First-principles data

HISS run on cubic Sc₂O₃ in Ia3̄, N on the O site (NO), M_tot = 1 μ_B at q = +4, M_tot = 2 μ_B at q = +3, metastable state at q = +4 (remark: may be a broken-symmetry spin state; one charge is never the lowest (negative U); an unsure charge correction; such values missed their lab check) finished: Eem^vert (e⁻ capture, initial q = +4) = 4.58 eV, vertical valence-band-to-defect transition energy, initial charge +4 = 2.07 eV
DFT (r2SCAN) run on rutile (TiO₂), Hg on the Ti site (HgTi), M_tot = 0 μ_B at q = 0, M_tot = 1 μ_B at q = -1, metastable state at q = -1 (remark: one charge is never the lowest (negative U); one charge would lose its carrier to a band; depends on the cell's size; the host also self-traps holes; such energies were too low in their lab check) finished: vertical optical emission energy, defect to valence band, charge -1 before capture = 2.01 eV
DFT (r2SCAN) run on HfZrO₄ in Pc, Rh on the Hf site (RhHf), M_tot = 1 μ_B at q = -4, M_tot = 0 μ_B at q = -5, metastable state at q = -5 (remark: it has rearranged away from the named sites; one charge is never the lowest (negative U); the host also self-traps holes; such energies were too low in their lab check) finished: vertical optical emission energy, defect to valence band, charge -5 before capture = 3.14 eV
hybrid DFT (HSE06) run on α-quartz SiO₂, Zr on the Si site paired with an O vacancy (ZrSi–VO), μ_tot(q = +1) = 1 μB, μ_tot(q = 0) = 0 μB (remark: one charge is never the lowest (negative U); such energies were too low in their lab check) finished: Eem^vert (e⁻ capture, initial q = +1) = 3.55 eV, vertical photoionization energy for electron emission from charge state 0 = 6.54 eV, vertical optical emission energy, defect to valence band, charge 0 before capture = 1.28 eV, vertical valence-band-to-defect transition energy, initial charge +1 = 4.27 eV
HISS run on beta-Ga₂O₃, Ca on the Ga site paired with a Ga vacancy (CaGa–VGa), first Ga site 4-coordinate by O, mean 1.84 Å, second Ga site 4-coordinate by O, mean 1.84 Å, spin-only moments 4 μB (charge +2) and 3 μB (charge +1), charge +1 in a higher-lying local minimum (remark: it has rearranged away from the named sites; one charge is never the lowest (negative U); the same atoms are lower as another defect; the spin is unsure; such values missed their lab check) finished: Eem^vert (e⁻ capture, initial q = +2) = 2.47 eV
DD-r²SCAN run on cubic ZnS, Ge on the Zn site (GeZn), μ_tot(q = +1) = 1 μB, μ_tot(q = 0) = 0 μB (remark: such values missed their lab check) finished: Eem^vert (e⁻ capture, initial q = +1) = 1.30 eV, vertical photoionization energy for electron emission from charge state 0 = 2.61 eV, vertical optical emission energy, defect to valence band, charge 0 before capture = 1.33 eV, vertical valence-band-to-defect transition energy, initial charge +1 = 2.64 eV
DD-r²SCAN run on monoclinic HfO2 in P21/c, C on O's site next to a vacancy of O, on the O site with 4 Hf neighbours at a mean 2.20 Å and the O site with 3 Hf neighbours at a mean 2.08 Å, net spin 1 μB at charge -1 and 0 μB at charge -2, in a metastable form at charge -2 (remark: the host also self-traps holes; such values missed their lab check) finished: vertical optical emission energy, defect to valence band, charge -2 before capture = 4.49 eV, vertical valence-band-to-defect transition energy, initial charge -1 = 6.43 eV
DD-r²SCAN run on diamond cubic Si, substitutional N paired with substitutional S (NSi–SSi), μ_tot(q = +1) = 0 μB, μ_tot(q = 0) = 1 μB (remark: depends on the cell's size; such values missed their lab check) finished: Eem^vert (e⁻ capture, initial q = +1) = 0.13 eV, vertical photoionization energy for electron emission from charge state 0 = 0.17 eV, vertical optical emission energy, defect to valence band, charge 0 before capture = 0.98 eV, vertical valence-band-to-defect transition energy, initial charge +1 = 1.02 eV
HISS run on wurtzite GaN in P6₃mc, Fe on the Ga site paired with a N vacancy (FeGa–VN), M_tot = 5 μ_B at q = +3, M_tot = 4 μ_B at q = +2, metastable state at q = +3 (remark: such values missed their lab check) finished: Eem^vert (e⁻ capture, initial q = +3) = 3.50 eV, vertical valence-band-to-defect transition energy, initial charge +3 = 0.56 eV
DFT (r2SCAN) run on cubic Y₂O₃ in Ia3̄, N on the O site (NO), μ_tot(q = +2) = 1 μB, μ_tot(q = +1) = 0 μB (remark: one charge is never the lowest (negative U); the spin is unsure; such energies were too low in their lab check) finished: Eem^vert (e⁻ capture, initial q = +2) = 2.23 eV, vertical photoionization energy for electron emission from charge state +1 = 4.65 eV
HISS run on m-ZrO₂, Ni on the Zr site (NiZr), μ_tot(q = -1) = 1 μB, μ_tot(q = -2) = 2 μB (remark: such values missed their lab check) finished: Eem^vert (e⁻ capture, initial q = -1) = 3.08 eV, vertical photoionization energy for electron emission from charge state -2 = 5.65 eV
DD-r²SCAN run on θ-Al₂O₃ in C2/m, N on the O site (NO), 3-fold Al-coordinated O site, mean distance 1.83 Å, total magnetic moment 1 μB for q = +2 and 0 μB for q = +1, metastable configuration for q = +1 (remark: such values missed their lab check) finished: Eem^vert (e⁻ capture, initial q = +2) = 3.88 eV, vertical photoionization energy for electron emission from charge state +1 = 7.95 eV, vertical optical emission energy, defect to valence band, charge +1 before capture = 0.70 eV, vertical valence-band-to-defect transition energy, initial charge +2 = 4.77 eV
hybrid DFT (HSE06) run on diamond (C), substitutional As paired with H in an interstitial position (As_C–Hᵢ), M_tot = 1 μ_B at q = +1, M_tot = 0 μ_B at q = 0, metastable state at q = +1 (remark: the pair isn't bound at some charges; such energies were too low in their lab check) finished: Eem^vert (e⁻ capture, initial q = +1) = 2.77 eV, vertical photoionization energy for electron emission from charge state 0 = 3.69 eV, vertical optical emission energy, defect to valence band, charge 0 before capture = 1.61 eV, vertical valence-band-to-defect transition energy, initial charge +1 = 2.53 eV
DD-r²SCAN run on alpha-quartz GeO₂, Ge vacancy (VGe), M_tot = 1 μ_B at q = -1, M_tot = 0 μ_B at q = -2, metastable state at q = -1 (remark: one charge is never the lowest (negative U); such values missed their lab check) finished: Eem^vert (e⁻ capture, initial q = -1) = 1.06 eV, vertical photoionization energy for electron emission from charge state -2 = 5.33 eV, vertical optical emission energy, defect to valence band, charge -2 before capture = 2.50 eV, vertical valence-band-to-defect transition energy, initial charge -1 = 6.76 eV
hybrid DFT (HSE06) run on rutile SnO₂, Si on the Sn site (SiSn), μ_tot(q = +1) = 1 μB, μ_tot(q = 0) = 0 μB (remark: such energies were too low in their lab check) finished: Eem^vert (e⁻ capture, initial q = +1) = 1.05 eV, vertical valence-band-to-defect transition energy, initial charge +1 = 1.81 eV
DFT (r2SCAN) run on 3C-SiC in F-43m, Ag on Si's site, net spin 3 μB at charge 0 and 2 μB at charge -1 (remark: the spin is unsure; such energies were too low in their lab check) finished: Eem^vert (e⁻ capture, initial q = 0) = 0.22 eV, vertical photoionization energy for electron emission from charge state -1 = 0.67 eV, vertical optical emission energy, defect to valence band, charge -1 before capture = 1.05 eV, vertical valence-band-to-defect transition energy, initial charge 0 = 1.50 eV